Calculated properties

formula, symmetry, system, theory, remark, result
tantalum ruthenium nitride (Ta2RuN3), P-62m, -, r²SCAN+SOC, -, average volume per atom 11 Å^3/atom
Sc2PdCu2 intermetallic, -, "(110)-oriented film, thickness t ≈ 12 Å (ordered-cell indices)", PBEsol, -, electronic density of states near the Fermi level (within about 0.2 eV) 0.599 states/eV per atom
CaCl2 (calcium chloride), -, "(101)-oriented film, around 14 Å in thickness", PBEsol, -, computed E_g 5.1 eV
Zr8C2SO, C2/m, -, SCAN, -, electronic density of states near the Fermi level (within about 0.4 eV) 0.703 states/eV per atom
Mo2SSe2Te, -, "neutral vacancy on the selenium sublattice (site 1 of 2) in a sheet, 36 atoms per supercell", r2SCAN, doubtful, electron affinity (EA) 3.9 eV
Pd7Cu4Ga intermetallic, P-3m1, "(10-10) surface plane, film thickness 3.7 Å", r2SCAN, -, electronic density of states near the Fermi level (within about 0.2 eV) 0.540 states/eV per atom
ScHfPt4Si2, Amm2, "neutral Si-on-Pt antisite (site 1 of 2), 32-atom cell, from the pure elements", r2SCAN, -, formation enthalpy 2.1 eV
nickel zinc germanide (Ni12Zn3Ge), Im-3m, -, PBEsol, -, magnetization M 0.3 μB per atom
Ga3Al2P2As3, Cm, "aluminum-site zinc (site 2 of 2), 1 in every 6 substituted", PBEsol+D3, doubtful: it includes the strain energy of another functional's geometry, energy of substitution 1.0 eV
rubidium thorium tin sulfide (Rb2ThSnS4), P2/m, "neutral vacancy on the sulfur sublattice (next to 1 Sn and 2 Th), 32 atoms per supercell", HSE06, -, computed widest gap in the density of states around E_F 1.154 eV; computed ε(lowest unoccupied) − ε(highest occupied) 1.154 eV
cesium sodium hydride (CsNa2H3), Immm, "sodium-site lead, 1 in every 18 substituted", HSE06, doubtful, computed widest gap in the density of states around E_F 1.404 eV
AgInSn intermetallic, F-43m, "(110) surface plane, film thickness 4.7 Å", HSE06, -, computed E_g 0.0 eV
Ni2AuGa intermetallic, -, "(100)-oriented film, thickness t ≈ 9 Å (ordered-cell indices)", optB88-vdW, -, electronic density of states near the Fermi level (within about 0.2 eV) 0.591 states/eV per atom
palladium nickel fluoride (Pd2NiF8), C2/m, "(100) surface plane, film thickness 8.9 Å", r2SCAN, not the ground state, vacuum work function 7.0 eV
aluminum tin oxide (AlSnO3), P-31m, "(10-10) surface plane, film thickness 8.6 Å", r²SCAN+D3(BJ)-ATM, -, ionization potential (IP) 7.4 eV
cobalt nickel arsenide (CoNiAs), Pnma, "(010) surface plane, film thickness 5.2 Å", v2-sregTM, -, electronic density of states near the Fermi level (within about 0.2 eV) 0.722 states/eV per atom